First-principles data

Calculations on Li2Pt(OH)6 (lithium hexahydroxoplatinate(IV)) (#162) with r2SCAN+rVV10 yield a heat of formation of -1.17 eV/atom.
Calculations on YTaO3(TeO3) (P21/m) with PBE yield a heat of formation of -2.42 eV/atom.